With r2SCAN+SOC, we obtain for Heusler Co2MnGa (space group Fm-3m) a density of states within about 0.2 eV of the Fermi level of 0.688 states/eV per atom, a largest spin moment on one atom of 3.039 μB and a largest orbital moment on one atom, in size of 0.013 μB. As measured, it has an ordered moment of 3 μB (L21, for Mn).